Relaxed structures from a DFT study of an ordered monolayer of the thiol C4H10S (R-SH → RS* + ½ H2, R = butyl) on bare β-Mo2N(001)

They can include metastable forms, forms that only their symmetry keeps from distorting, and reference structures, such as a clean host or a free molecule. Many lattices were held, and may come from another functional. Learned potentials proposed many of the starting structures, and made any amorphous part.

A slab (4 C, 9 H, 8 Mo, 4 N and 1 S atoms), relaxed in rev-vdW-DF2 with the first 6 atoms held:
26
Lattice="3.0036 -3.0036 0 3.0036 3.0036 0 0 0 30" pbc="T T F"
Mo 3.004 0 1
N 1.502 -1.502 1.111
Mo 0 0 1.221
Mo 1.502 1.502 2.975
N 3.004 0 3.085
Mo 1.502 -1.502 3.196
N 4.508 -1.497 5.118
Mo 0.003 -0.003 5.187
Mo 2.97 -0.036 5.242
Mo 1.527 -1.493 6.947
Mo 1.32 1.281 7.164
N 5.82 -0.186 7.292
S 2.641 -0.245 8.8
H 3.659 2.266 10.063
C 1.718 -0.692 10.353
H 2.037 -1.712 10.628
H 1.695 1.319 11.127
C 1.946 0.3 11.484
H 3.017 0.318 11.755
H 3.038 2.961 12.426
C 1.101 -0.035 12.716
H 1.332 -1.066 13.044
H 4.065 -1.04 13.597
C 1.303 0.926 13.887
H 2.346 0.914 14.241
H 3.661 -2.346 14.738

A slab (4 C, 9 H, 8 Mo, 4 N and 1 S atoms), relaxed in rev-vdW-DF2 with the first 6 atoms held:
26
Lattice="3.0036 -3.0036 0 3.0036 3.0036 0 0 0 30" pbc="T T F"
Mo 3.004 0 1
N 1.502 -1.502 1.111
Mo 0 0 1.221
Mo 1.502 1.502 2.975
N 3.004 0 3.085
Mo 1.502 -1.502 3.196
N 1.553 1.544 5.099
Mo 3.029 -2.97 5.194
Mo 3.047 0.017 5.241
Mo 1.378 1.241 7.107
Mo 4.428 1.423 7.06
N 5.841 -0.152 7.281
S 2.968 0.05 8.648
H 2.636 1.933 10.065
C 2.724 0.864 10.316
H 1.743 0.516 10.683
H 4.796 0.921 10.913
C 3.817 0.639 11.348
H 3.88 -0.432 11.609
H 0.488 -0.468 12.324
C 3.549 1.47 12.609
H 2.549 1.211 13.004
H 2.596 -1.449 13.359
C 4.589 1.297 13.716
H 4.619 0.258 14.081
H 1.359 -1.056 14.576

A slab (4 C, 9 H, 8 Mo, 4 N and 1 S atoms), relaxed in rev-vdW-DF2 with the first 6 atoms held:
26
Lattice="3.0036 -3.0036 0 3.0036 3.0036 0 0 0 30" pbc="T T F"
Mo 3.004 0 1
N 1.502 -1.502 1.111
Mo 0 0 1.221
Mo 1.502 1.502 2.975
N 3.004 0 3.085
Mo 1.502 -1.502 3.196
N 4.549 -1.452 5.099
Mo 0.031 0.028 5.194
Mo 3.022 0.043 5.242
Mo 4.245 -1.624 7.106
Mo 4.426 1.423 7.06
N 2.853 2.838 7.281
S 3.059 -0.039 8.654
H 4.957 -0.321 10.062
C 3.886 -0.267 10.318
H 3.568 -1.259 10.681
H 3.879 1.803 10.919
C 3.629 0.815 11.353
H 2.556 0.845 11.615
H 2.532 -2.459 12.323
C 4.47 0.571 12.612
H 4.242 -0.437 13.007
H 1.491 -0.381 13.363
C 4.271 1.603 13.721
H 3.235 1.599 14.095
H 1.933 -1.607 14.575

A slab (8 C, 18 H, 24 Mo, 12 N and 2 S atoms), relaxed in rev-vdW-DF2 with the first 18 atoms held:
64
Lattice="-3.0036 9.0108 0 -6.0072 0 0 0 0 30" pbc="T T F"
Mo -3.004 0 1
Mo -6.007 3.004 1
Mo -3.004 6.007 1
N -1.502 1.502 1.111
N -4.505 4.505 1.111
N -7.509 7.509 1.111
Mo 0 0 1.221
Mo -3.004 3.004 1.221
Mo -6.007 6.007 1.221
Mo -4.505 1.502 2.975
Mo -1.502 4.505 2.975
Mo -4.505 7.509 2.975
N -3.004 0 3.085
N -6.007 3.004 3.085
N -3.004 6.007 3.085
Mo -1.502 1.502 3.196
Mo -4.505 4.505 3.196
Mo -7.509 7.509 3.196
N -1.512 4.487 5.048
N -4.535 1.494 5.093
Mo -6.043 5.987 5.101
N -4.536 7.487 5.126
Mo -2.979 3.01 5.202
Mo -3.078 5.95 5.24
Mo -2.98 0.026 5.269
Mo -6.011 2.988 5.289
Mo -3.018 8.985 5.252
Mo -1.527 1.472 7.031
Mo -4.476 4.572 7.001
Mo -4.388 1.509 7.107
Mo -1.605 4.571 7.078
Mo -7.486 7.49 7.103
N -5.971 5.997 7.182
Mo -4.332 7.639 7.162
N -2.972 3.019 7.347
N -5.911 0.133 7.382
S -3.005 6.028 8.615
S -5.961 8.914 8.603
H -5.638 5.166 9.834
H -3.53 3.737 10.213
H -5.901 2.734 10.253
H -8.145 8.539 10.432
C -5.994 8.637 10.444
C -3.054 5.828 10.477
H -5.768 7.568 10.584
C -5.35 4.757 10.823
H -2.002 5.787 10.794
H -2.169 0.224 10.872
C -3.83 4.575 10.874
H -3.511 6.742 10.887
H -4.494 1.079 10.974
C -7.345 8.999 11.044
C -6.105 3.454 11.065
H -7.195 3.607 11.091
H -5.64 5.512 11.58
H -3.533 4.285 11.901
H -5.806 2.995 12.022
C -7.465 8.541 12.503
H -7.239 7.46 12.56
H -3.623 8.253 12.557
H -3.686 0.034 13.109
H -6.105 0.86 13.072
C -8.846 8.801 13.107
H -2.883 8.477 14.158

A slab (8 C, 18 H, 24 Mo, 12 N and 2 S atoms), relaxed in rev-vdW-DF2 with the first 18 atoms held:
64
Lattice="-3.0036 9.0108 0 -6.0072 0 0 0 0 30" pbc="T T F"
Mo -3.004 0 1
Mo -6.007 3.004 1
Mo -3.004 6.007 1
N -1.502 1.502 1.111
N -4.505 4.505 1.111
N -7.509 7.509 1.111
Mo 0 0 1.221
Mo -3.004 3.004 1.221
Mo -6.007 6.007 1.221
Mo -4.505 1.502 2.975
Mo -1.502 4.505 2.975
Mo -4.505 7.509 2.975
N -3.004 0 3.085
N -6.007 3.004 3.085
N -3.004 6.007 3.085
Mo -1.502 1.502 3.196
Mo -4.505 4.505 3.196
Mo -7.509 7.509 3.196
N -4.508 1.521 5.085
N -7.494 4.515 5.058
Mo -5.999 6.014 5.128
N -4.492 7.513 5.059
Mo -2.965 3.022 5.198
Mo -9.004 9.01 5.223
Mo -2.992 0.024 5.253
Mo -5.96 3.05 5.293
Mo -3.023 6.014 5.31
Mo -1.541 1.462 7.033
Mo -4.529 4.477 7.003
Mo -7.543 7.412 7.049
Mo -4.407 1.418 7.125
Mo -1.602 4.565 7.122
Mo -4.581 7.681 7.094
N -5.929 5.988 7.205
N -3.005 3.017 7.324
N -5.945 0.013 7.355
S -2.776 0.243 8.751
S -7.784 6.034 9.191
H -5.041 4.527 9.256
H -4.091 6.762 9.385
H -3.573 3.562 9.65
C -4.424 4.102 10.097
C -3.325 6.408 10.108
H -5.66 2.314 10.204
C -2.505 0.515 10.573
H -2.559 1.605 10.733
H -1.475 0.181 10.783
H -3.062 7.264 10.753
C -5.326 3.137 10.859
C -3.913 5.271 10.935
H -4.549 0.1 11.084
H -6.496 7.694 11.136
H -6.224 3.656 11.234
C -6.545 8.769 11.389
H -4.755 5.692 11.52
H -4.795 2.701 11.723
H -3.167 4.907 11.667
C -6.379 8.955 12.899
H -3.383 1.023 13.143
H -5.388 8.576 13.209
H -8.474 8.633 13.413
H -7.479 7.158 13.467
C -7.479 8.239 13.684
H -7.354 8.365 14.77

A slab (8 C, 18 H, 24 Mo, 12 N and 2 S atoms), relaxed in rev-vdW-DF2 with the first 18 atoms held:
64
Lattice="-3.0036 9.0108 0 -6.0072 0 0 0 0 30" pbc="T T F"
Mo -3.004 0 1
Mo -6.007 3.004 1
Mo -3.004 6.007 1
N -1.502 1.502 1.111
N -4.505 4.505 1.111
N -7.509 7.509 1.111
Mo 0 0 1.221
Mo -3.004 3.004 1.221
Mo -6.007 6.007 1.221
Mo -4.505 1.502 2.975
Mo -1.502 4.505 2.975
Mo -4.505 7.509 2.975
N -3.004 0 3.085
N -6.007 3.004 3.085
N -3.004 6.007 3.085
Mo -1.502 1.502 3.196
Mo -4.505 4.505 3.196
Mo -7.509 7.509 3.196
N -7.503 4.491 5.048
N -4.526 1.504 5.097
Mo -6.017 5.986 5.08
N -4.527 7.503 5.139
Mo -2.967 3.018 5.194
Mo -2.992 0.025 5.279
Mo -5.974 3.018 5.282
Mo -3.026 6.004 5.259
Mo -3.025 9 5.258
Mo -1.537 1.45 7.016
Mo -4.479 4.583 6.992
Mo -7.542 7.439 6.987
Mo -4.388 1.517 7.115
Mo -1.604 4.565 7.083
N -5.961 6.035 7.162
Mo -4.355 7.665 7.195
N -2.97 3.023 7.332
N -5.866 0.115 7.4
S -2.975 6.033 8.631
S -2.724 0.14 8.784
H -5.506 5.13 9.912
H -3.356 3.774 10.31
H -0.943 0.377 10.399
H -5.658 2.688 10.413
C -2.031 0.531 10.474
C -2.94 5.88 10.494
H -2.217 1.607 10.622
H -7.879 5.864 10.758
C -3.673 4.623 10.95
C -5.197 4.754 10.907
H -3.391 6.798 10.902
H -7.691 8.637 10.851
C -5.908 3.434 11.187
H -7.002 3.558 11.181
H -5.477 7.641 11.398
H -5.51 5.516 11.646
C -5.662 8.714 11.585
C -7.161 8.949 11.771
H -4.343 1.022 11.877
H -3.352 4.376 11.981
H -5.621 3.023 12.171
H -5.137 8.961 12.53
H -7.543 7.122 12.909
C -7.721 8.208 12.984
H -2.799 8.361 13.09
H -7.243 8.557 13.915
